Calculated properties

At the PET-MAD-S 1.6 (machine-learned potential) level, rhombohedral NaYSeTe [R3m] (remark: without LO-TO splitting) shows a top zone-centre optical mode of 206 cm-1. At the DFT-HSE06 level, monoclinic Ca₆SSe₅ [C2/m] shows a calculated electronic band gap of 3.04 eV. According to TM, tetragonal AlBAs₂ [P-4m2] (+1% biaxial strain in the (001) plane, other dimensions held) has a calculated electronic band gap of 0.72 eV. According to DFT-r2SCAN, tetragonal LaNiO₂ [P4/mmm] (-3% biaxial strain in the (100) plane, other dimensions held) (remark: doubtful; without LO-TO splitting) has a top zone-centre optical mode of 648 cm-1.